First-principles data

a free-standing fluorite (Fm-3m) CeO2(111) slab with 6 cation layers (1×2 cell, bare, doped with 1 Zr for Ce per 102 Å² cell, dopants in the second cation layer) was studied in PBEsol on r2SCAN+rVV10 geometries (remark: not checked against measurements), where its solution energy (taking up monoclinic ZrO2 and giving off fluorite CeO2) equals 0.567 eV per Zr and its vacuum-level offset of the doped film minus that of the undoped film (dopant-side face relative to the opposite face) equals 0.00 eV.